{"formula": "LiZrPdAl", "sg": "No. 215", "xc": "mBEEF", "calculated electronic band gap [eV]": 0.00}
{"formula": "C6H2F4", "sg": "P21/c", "case": "at 6 GPa", "xc": "HSE06+D3(BJ)", "calculated electronic band gap [eV]": 4.64}
{"formula": "Hg₂Zn₂S₃Te", "sg": "No. 99", "xc": "PBEsol+D3(BJ)", "calculated electronic band gap [eV]": 0.00}
{"formula": "Ru3Ni2Al5", "sg": "P2/m", "case": "+1.5% biaxial strain in the (001) plane", "xc": "DFT (PBEsol)", "calculated electronic band gap [eV]": 0.00}
{"formula": "C6N6O3", "sg": "P21", "xc": "HSE06+D3(BJ)", "calculated electronic band gap [eV]": 3.66}
{"formula": "AuCu I", "case": "+0.8% [110] uniaxial strain", "xc": "hybrid DFT (HSE06)", "calculated electronic band gap [eV]": 0.00}
{"formula": "Ba₂OsAs₂", "sg": "No. 139", "xc": "DFT (r2SCAN)", "calculated electronic band gap [eV]": 0.00}
{"formula": "C₆H₃Cl₃", "sg": "No. 15", "case": "-2.4% (001) biaxial strain, out-of-plane dimension fixed", "xc": "r²SCAN+D3(BJ)", "calculated electronic band gap [eV]": 3.80}
{"formula": "C₁₀H₁₀AuN₂Te₈", "sg": "No. 2", "xc": "rVV10", "calculated electronic band gap [eV]": 0.00}
{"formula": "CaPbTi2O6", "sg": "P4mm", "xc": "optB88-vdW", "calculated electronic band gap [eV]": 2.03}
{"formula": "In₂AsPS₆", "sg": "No. 59", "xc": "AM05", "calculated electronic band gap [eV]": 1.04}
{"formula": "BeCN₂", "sg": "No. 122", "case": "+1.5% (001) biaxial strain", "xc": "hybrid DFT (HSE06)", "calculated electronic band gap [eV]": 5.97}
{"formula": "PbCdSTe", "sg": "R3m", "xc": "HSEsol", "calculated electronic band gap [eV]": 0.54}
{"formula": "VRu₂MoN₄", "sg": "No. 156", "xc": "DFT (r2SCAN)", "calculated electronic band gap [eV]": 0.00}
{"formula": "Cs3K3Sb2", "sg": "R-3m", "xc": "hybrid DFT (HSE06)", "calculated electronic band gap [eV]": 0.17}
{"formula": "CSe2", "sg": "P42/mnm", "case": "at 0.5 GPa", "xc": "B1WC", "calculated electronic band gap [eV]": 3.13}
{"formula": "bcc SF₆", "sg": "No. 229", "case": "pressure: 2 GPa", "xc": "LC-ωPBE", "calculated electronic band gap [eV]": 15.36}
{"formula": "Sr₂Sc₂O₅", "sg": "No. 123", "xc": "DD-r²SCANH", "calculated electronic band gap [eV]": 4.52}
{"formula": "RuPdGe2Si2", "sg": "R-3m", "xc": "DFT (r2SCAN)", "calculated electronic band gap [eV]": 0.00}
{"formula": "half-Heusler TbPtBi", "xc": "DFT (PBEsol)", "calculated electronic band gap [eV]": 0.00}
{"formula": "Ag4Tl4S6TeSe", "sg": "P1", "case": "+1.2% uniaxial strain along [001]", "xc": "DFT (PBEsol)", "calculated electronic band gap [eV]": 0.00}
{"formula": "CaFeIrGe₂", "sg": "No. 119", "case": "+0.75% (100) biaxial strain", "xc": "hybrid DFT (HSE06)", "calculated electronic band gap [eV]": 0.00}
{"formula": "Cs2NpBr6", "sg": "Fm-3m", "xc": "hybrid DFT (HSE06)", "remark": "not the ground state", "calculated electronic band gap [eV]": 3.26}
{"formula": "Al8N7As", "sg": "Fmm2", "xc": "PBEsol+D3", "calculated electronic band gap [eV]": 0.85}
{"formula": "SnC₂N₂Se₂", "sg": "No. 2", "xc": "LAK", "calculated electronic band gap [eV]": 2.46}
{"formula": "Ca₂GeS₄", "sg": "No. 11", "xc": "revTPSS", "calculated electronic band gap [eV]": 2.40}
{"formula": "WMo₂Se₆", "sg": "No. 187", "case": "-1.5% (0001) biaxial strain", "xc": "PBEsol+DMFT", "calculated electronic band gap [eV]": 1.05}
{"formula": "Au₄CuSn₄", "sg": "No. 121", "xc": "HSEsol", "calculated electronic band gap [eV]": 0.00}
{"formula": "Hf2VS5Te", "sg": "P3m1", "case": "on the lattice of Hf2TaS5Te", "xc": "rVV10", "calculated electronic band gap [eV]": 0.00}
{"formula": "In₃GaSe₄", "sg": "No. 160", "case": "+2% (0001) biaxial strain", "xc": "HSE06+D3", "calculated electronic band gap [eV]": 0.84}
{"formula": "SnGeSSe", "sg": "No. 11", "case": "+1% (001) biaxial strain", "xc": "r²SCAN+rVV10", "calculated electronic band gap [eV]": 1.15}
{"formula": "Fe3Pb4", "sg": "C2/m", "xc": "PBEsol+DMFT", "calculated electronic band gap [eV]": 0.00}